Simulation summary

An O atom (in a molecule with no bond to the surface; bonded to C and Sb; accepting an H bond from O; one of 3 alike) of intact adsorbed Sb(OEt)3 on α-cristobalite SiO2 (101) with silanol number α_OH = 4.9 nm⁻² (single silanols) (coverage 0.61 per nm²) was studied in PBEsol ΔSCF on r2SCAN+rVV10 geometries (remark: its lab check passed, but had no case like this; less sure, as electrons probably drifted into a level that the hole pulls down), where its core-level O 1s binding energy (from the vacuum level of the adsorbate-free surface, calibrated to one measured line) equals 537.25 eV and its core-level O 1s binding-energy shift (relative to the substrate's own line) equals -0.69 eV. A surface O atom (bonded to 2 Hf, and to Mo of the adsorbate; 0.1 Å below the adsorbate-free surface's top heavy atom; O-Hf 2.05 to 2.14 Å, O-adsorbate Mo 2.00 Å; one of 2 alike) beside the adsorbed product of the step O-H* + O-MoO2Cl* → (O)2MoO2* + HCl (earlier: MoO2Cl2 binds at O-H and loses Cl as HCl) on hydroxylated m-HfO2(001) at a bridging OH coverage of 7.6 nm⁻² (coverage 0.95 per nm²) was studied in r2SCAN ΔSCF on r2SCAN+rVV10 geometries (remark: its lab check passed, but had no case like this; the product may have lower forms), where its core-level O 1s binding energy (from the vacuum level of the adsorbate-free surface, calibrated to one measured line) equals 535.31 eV, its core-level O 1s binding-energy shift (relative to the substrate's own line) equals 0.01 eV, its initial-state part of the O 1s shift (relative to the substrate's own line) equals 0.00 eV and its final-state (screening) part of the O 1s shift (relative to the substrate's own line) equals 0.01 eV.